DFT results

We ran DFT (LDA) on the GaZr4PN2(11-20) surface (space group P-6m2, hexagonal) (8.3 Å thick layer) and found that its WF is 3.46 eV.

When the Pd7Sc3(100) surface (space group C2/m, monoclinic) (7.0 Å thick layer) is calculated with DFT-PBEsol, the WF is 3.75 eV.

When the GaPd2Sr2(100) surface (space group C2/c, monoclinic) (9.8 Å thick layer) is calculated with DFT (r2SCAN), the WF is 2.65 eV.

We ran DFT (r2SCAN) on a (110) thin film of InAgAuY (about 10 Å thick, with palladium in place of the outermost silver) and found that its WF is 3.59 eV.

We ran hybrid DFT (HSE06) on the Ni4SrP2(001) surface (space group P42/mnm, tetragonal) (8.7 Å thick layer) and found that its WF is 3.59 eV.

We ran DFT (r2SCAN) on a (0001) film of NbAu4 (about 12 Å thick ({111} on the underlying cubic axes)) and found that its WF is 4.97 eV.

When the WYC2(110) surface (space group Pnma, orthorhombic) (7.2 Å thick layer) is calculated with DFT (LDA), the WF is 4.01 eV.

When the RuV2(001) surface (space group Cmcm, orthorhombic) (10.5 Å thick layer) is calculated with MS1, the WF is 4.67 eV.

When the Co6LiGe6(10-11) surface (space group P6/mmm, hexagonal) (3.7 Å thick layer) is calculated with hybrid DFT (HSE06), the WF is 4.72 eV.

We ran DFT (r2SCAN) on the (100) surface of Co3Pt3Ni2 (space group Immm) (7.3 Å film) and found that its WF is 4.85 eV.

When the FeHf4Si(101) surface (space group P4/mcc, tetragonal) (8.2 Å thick layer) is calculated with DFT-PBEsol, the WF is 3.88 eV.

We ran DFT-PBEsol on the (010) surface of Sc6ZnAl5 (space group Cmmm) (21.2 Å film) and found that its WF is 3.87 eV.

When the (11-20) surface of LaFeSi2 (space group R-3m) (5.9 Å film) is calculated with v2-sregTM (remark: doubtful), the WF is 3.77 eV.

We ran DFT (r2SCAN) on the Cu2PdPt8(100) surface (space group C2/m, monoclinic) (13.4 Å thick layer) and found that its WF is 5.12 eV.

We ran vdW-DF-cx on a (0001) thin film of Cu2IrMg4 (around 14 Å in thickness, indices relative to the ordered structure's axes, outermost Mg exchanged for Al) and found that its WF is 4.49 eV.

We ran DFT-PBEsol on the AlRh2Mg(110) surface (space group P4/mmm, tetragonal) (4.2 Å thick layer) and found that its WF is 4.43 eV.

We ran DFT-PBEsol on the PtCo4Rh2(11-20) surface (space group R3m, rhombohedral) (5.2 Å thick layer) and found that its WF is 4.73 eV.

When the Al2CuAg3(110) surface (space group P4mm, tetragonal) (8.6 Å thick layer) is calculated with HSEsol, the WF is 4.41 eV.

When the PtSnGe(110) surface (space group F-43m, cubic) (4.4 Å thick layer) is calculated with HISS (remark: doubtful), the WF is 4.62 eV.

When a (001) thin film of PdPtMg3 (~9 Å slab cut parallel to the {110} planes of the tetragonal parent structure) is calculated with DFT-PBEsol, the WF is 4.15 eV.

We ran hybrid DFT (HSE06) on the ZnCo2Sc2(100) surface (space group Immm, orthorhombic) (11.8 Å thick layer) and found that its WF is 3.73 eV.

When the AuNi(001) surface (space group P4/nmm, tetragonal) (20.8 Å thick layer) is calculated with DFT-PBEsol, the WF is 5.09 eV.

When the CuTi5(100) surface (space group Cmmm, orthorhombic) (8.0 Å thick layer) is calculated with optB88-vdW, the WF is 4.01 eV.

When the (10-10) surface of Ti6In2O (space group P-3m1) (10.2 Å film) is calculated with hybrid DFT (HSE06), the WF is 4.16 eV.